Simulation summary

## RbV3O8 (space group P2_1/m, monoclinic)
r²SCAN results
ΔE_f: -2.53 eV atom⁻¹

## Cs3MgCl5 (space group I4/mcm), (103) surface
r2SCAN+rVV10 results
surface energy γ: 0.32 J/m2

## Na2CuSb (space group Cmcm)
r2SCAN+rVV10 results
ΔE_f: -0.35 eV atom⁻¹

## TbCo2P (space group Pnma), (021) surface, no spin
r²SCAN results
surface energy γ: 1.50 J/m2

## AlNbCl8 (space group Immm, orthorhombic)
r2SCAN+rVV10 results
mean atomic volume: 26.8 Å³/atom

## Cu3AsTe3Se (space group R3m, rhombohedral), (0001) facet
RPBE results
remark: on the Cu3As side of (0001), next to As and Cu, at a higher saddle than the lowest, with the bond at 1.80 Å
RPBE energy of the O2 dissociation transition state relative to the gas-phase molecule and clean surface: 0.64 eV

## Cu2CoSiS4 (space group I-42m, tetragonal)
r2SCAN+rVV10 results
shear elastic modulus: 38 GPa
Young's modulus: 100 GPa

## Ba4Sr4CaCd3Mo4O24 (space group P-1)
r²SCAN results
net magnetic moment μ: 0.00 μB/atom

## Sc2InTe4 (space group Cmcm)
r2SCAN+rVV10 results
mean atomic volume: 29.4 Å³/atom

## Mn2InN (space group P6_3/mmc, hexagonal), compare: mixture
PBEsol against the same mixture relaxed again results
PBEsol energy relative to the mixture of competing phases: 46 meV/atom

## AgTa2F12 (space group P-1, triclinic)
r2SCAN+rVV10 results
remark: the magnetic order is undecided
net magnetic moment μ: 0.07 μB/atom

## SrO (space group P63/mmc)
r²SCAN results
calculated E_g: 3.98 eV
lab value: SrO (NaCl type, Fm-3m): band gap = 6.0 eV (approximate)

## LaNi2Si2 (space group I4/mmm, tetragonal), (105) facet, non-spin-polarized
r²SCAN results
E_vac − E_F: 3.46 eV

## IrIn3 (space group Cmcm)
r²SCAN results
B_0: 102 GPa

## La6WO12 (space group R-3, rhombohedral)
r²SCAN results
B_0: 132 GPa

## MgRu (space group P4/nmm)
r²SCAN results
ΔE_f: -0.01 eV atom⁻¹